revPBE run on Cd2ZnS3 [#5], (100) slab, d_slab = 6.0 Å finished: electron affinity = 3.83 eV
PET-MAD-S 1.6 (machine-learned potential) run on PdAg3 [#58], (100) slab, d_slab = 7.5 Å finished: surface energy = 1.10 J/m2